Compound & Space group & Case & Method & Result \\
\hline
NiHfAs2 & Pnma & (001) surface, 19.4 Å film & r2SCAN+rVV10 & calculated band gap 0.00 eV \\
Sc$_{5}$SnBi$_{4}$ & I4/m & Ag$_{\mathrm{Bi}}$, 1/12 substitution & r²SCAN & density of states within about 0.4 eV of the Fermi level 0.293 states/eV per atom \\
IrPdCuGa & F-43m & - & HSEsol & density of states within about 0.4 eV of the Fermi level 0.250 states/eV per atom \\
HfZrPd$_{2}$Cu$_{2}$Al$_{2}$ & P-4m2 & Vac$_{\mathrm{Hf}}$ (q = 0), supercell size: 32 atoms & r²SCAN & density of states within about 0.4 eV of the Fermi level 0.457 states/eV per atom \\